Simulation summary

| formula | case | method | remark | log10(net TOF / s⁻¹) at 250 °C, without competing reactions | log10(net TOF / s⁻¹) at 400 °C, without competing reactions | log10(net TOF / s⁻¹) at 550 °C, without competing reactions |
|---|---|---|---|---|---|---|
| amorphous SiO2 with 4.1 OH/nm² | reaction O-H* + MoOCl4 → O-MoOCl3* + HCl at a full inhibitor layer of butylphosphonic acid (bound by BuPO3H2 + OH* → PC4H10O3* + H2O; 3.4 per nm²), less one molecule per cell,, at a gas pressure of 10 Pa, in a 1.45 nm² simulation cell | transition-state theory on optB88-vdW//r²SCAN+rVV10 | not checked against measurements; one patch of a glass that a learned potential made; the slab has a lower form; with estimated vibrations | -7.7 | -5.0 | -4.2 |